DFT results

Compound; Space group; Case; lab value; Method; Calculated Eg [eV]
Ca4RuO6; R-3c; -; -; HSE06; 1.49
CrMn2Si (chromium manganese silicide); P4/mmm, No. 123; -; -; MVS; 0.00
AuZn2Ga; P4/mmm; (110) surface, 7.4 Å film; -; HSE06; 0.00
TiCo2Se3; P21/m; -; -; HSE06; 0.00
VHf3NbC5 (vanadium hafnium niobium carbide); -; film with its surfaces parallel to the (010) planes, ≈9-Å-thick layer with the outermost Nb substituted by Ta, indices in the ordered crystal's lattice basis; -; PBEsol; 0.00
Sc-Zn-Al compound Sc2ZnAl; P4/mmm, No. 123; (1 1 0) face, slab thickness = 9.3 Å; -; WC; 0.00
W2B (tungsten boride); I4/mcm, No. 140; (1 0 1) face, slab thickness = 9.0 Å; bulk W2B (I4/mcm): band gap = 0 eV (a metal, no gap); PBEsol; 0.00
ordered In0.625Ga0.375P0.5As0.5; Cm, No. 8; -; -; evGW0@r2SCAN; 1.06
ordered In0.2Ga0.8Sb; Imm2, No. 44; -; -; evGW0@r2SCAN; 0.80
Ta-Nb-W-Mo compound TaNb2W2Mo; Amm2, No. 38; (0 1 0) face, slab thickness = 9.0 Å; -; r2SCAN; 0.00
CsAuH3; I4/mmm; -; -; BEEF-vdW; 3.08
HfTi2Si2 (hafnium titanium silicide); P4/mbm, No. 127; (1 0 1) face, slab thickness = 10.5 Å; -; HISS; 0.00
Ti-W-Zn compound Ti3W2Zn; -; film with its surfaces parallel to the (110) planes, ca. 9 Å thick; -; HSEsol; 0.00
Rb2CdFCl3; Immm; -; -; HSE06; 4.90
Pt-Al compound Pt5Al; C2/m, No. 12; (1 0 0) face, slab thickness = 5.7 Å; -; HSE06; 0.00
BiP2S2Sb; P1, No. 1; -; -; N12-SX; 1.51
Ge3O8Zr; P2, No. 3; -; -; HSE06; 4.74
CaMg3Ti4O12 (calcium magnesium titanium oxide); Pm, No. 6; -; -; WC; 2.65
Y-Sc compound Y3Sc2; -; film with its surfaces parallel to the (001) planes, film thickness ca. 8 Å, Miller–Bravais indices {11-21} in the hexagonal parent, La substitution at the outermost Sc positions; -; HSE12s; 0.00
FrLuSe2 (francium lutetium selenide); R-3m, No. 166; -; -; HSE06; 2.65
Pd6AuZn2; Fmmm; (001) surface, 12.0 Å film; -; HSEsol; 0.00
Pb4S3Se; P21/m; -; -; HSE06; 0.83
BaGeP2; I-42d, No. 122; (1 1 0) face, slab thickness = 20.3 Å; -; PBEsol; 0.57
PdNiP (palladium nickel phosphide); -; film with its surfaces parallel to the (100) planes, ≈14-Å-thick layer with the outermost Ni substituted by Pt, indices in the ordered crystal's lattice basis; -; r2SCAN; 0.00